DFT results

| Crystal | System | Theory | Remark | Result |
|---|---|---|---|---|
| an extra Hf atom in amorphous W36Si14N50 | relaxed from the largest voids, mean over sites | DFT (r2SCAN) | this method missed its lab check; a learned potential made the glass; an estimate, as the glass settled further at some sites; single hops understate the barrier to diffusion | saddle-point energy of the lowest-barrier hop relative to bulk Hf -0.12 eV |
| an extra Ge atom in amorphous TaC | relaxed from the largest voids, mean over sites | DFT (r2SCAN) | this method missed its lab check; a learned potential made the glass; an estimate, as the glass settled further at some sites; the glass settled further at some sites; some hops don't start from their lowest state; single hops understate the barrier to diffusion | saddle-point energy of the lowest-barrier hop relative to bulk Ge 2.53 eV |
| an extra Sb atom in amorphous W2C | relaxed from the largest voids, mean over sites | PBEsol on r2SCAN geometries | the same calculation in r2SCAN missed its lab check; a learned potential made the glass; other atoms move most in some hops; an estimate, as the glass settled further at some sites; single hops understate the barrier to diffusion | saddle-point energy of the lowest-barrier hop relative to bulk Sb 4.78 eV |
| an extra Ge atom in amorphous Ir45Ta55 | relaxed from the largest voids, mean over sites | DFT (r2SCAN) | not checked against measurements; a learned potential made the glass; some hops end in hardly any well | saddle-point energy of the lowest-barrier hop relative to bulk Ge 1.13 eV |